First-principles data

At the rev-vdW-DF2 level, nickel gallium sulfide (C2/m, #12) (+1% uniaxial strain parallel to [010]) shows a longest S bond length in the first coordination shell of 2.400 Å and a mean lateral strain ε$_{lat}$ of -0.241 %.

At the PBE+D3(BJ) level, CrMoO$_5$S (Pm, #6) ((001) biaxial strain, ε = -1.5%) shows a longest S bond length in the first coordination shell of 1.998 Å and a (001) out-of-plane strain of 1.184 %.